First-principles data

Within r²SCAN, heavily doped InP (F-43m) with 3.12% substitution of In by Si ([Si] = 6.1×10²⁰ cm⁻³) (periodically repeated neutral impurity, at the pure host's r2SCAN+rVV10 lattice constants, SOC not included) (remark: not checked against measurements) is found to have a doping-induced shift of the lowest level of the split conduction band edge of -0.131 eV, a spectral weight carried by the lowest level arising from the conduction-band-edge splitting of 91 %, an energy shift on doping of the second-lowest component of the split conduction band minimum of 0.534 eV and a CB-edge spectral weight in the 2nd-lowest split level of 7 %.
crystalline InGaZnO4 (R3m) at a substitutional Ti doping level of 3.1×10²¹/cm³ (In-site fraction 25%) (crystalline, separate Ga and Zn layers, periodic dopants (q = 0), undoped r2SCAN cell, w/o SOC) was studied in TASK on r2SCAN geometries (remark: not checked against measurements; dopant states pin the Fermi level, so the carrier count is an estimate), where its doping-induced shift of the lowest majority-spin CBM sublevel equals 0.172 eV, its spectral weight of the lowest sublevel of the split conduction band edge (majority spin) equals 73 %, its energy shift upon doping of the second-lowest majority-spin level of the split conduction band minimum equals 0.514 eV and its spectral weight of the second-lowest level into which the conduction band edge splits (majority spin) equals 22 %.
Within LAK on r2SCAN geometries, β-Ga2O3 (C2/m) with W on 4.17% of the Ga sites (1.6×10²¹ cm⁻³) (periodic array of neutral dopants, site beside 6 O, at the undoped r2SCAN lattice, site symmetry m, no spin-orbit coupling) (remark: not checked against measurements; dopant states pin the Fermi level, so the carrier count is an estimate) is found to have a doping-induced shift of the lowest majority-spin CBM sublevel of -0.316 eV, a spectral weight of the lowest sublevel of the split conduction band edge (majority spin) of 8 %, an energy shift upon doping of the second-lowest majority-spin level of the split conduction band minimum of 0.092 eV, a spectral weight of the second-lowest level into which the conduction band edge splits (majority spin) of 82 %, a shift on doping of the third-lowest level into which the conduction band edge splits (majority spin) of 0.274 eV and a spectral weight of the third-lowest level into which the conduction band edge splits (majority spin) of 7 %.
P-substituted 4H-SiC (P63mc, dopant concentration 7.6×10²⁰ cm⁻³, 1.56% of Si positions) (periodic supercell, dopant charge state q = 0, k site next to 4 C, undoped r2SCAN cell parameters, site point group 3m, SOC not included) was studied in r²SCAN (remark: not checked against measurements; another form is close in energy, and other methods may prefer it), where its doping-induced shift of the lowest level of the split conduction band edge equals -0.071 eV, its spectral weight carried by the lowest level arising from the conduction-band-edge splitting equals 33 %, its energy shift on doping of the second-lowest component of the split conduction band minimum equals -0.030 eV and its CB-edge spectral weight in the 2nd-lowest split level equals 63 %.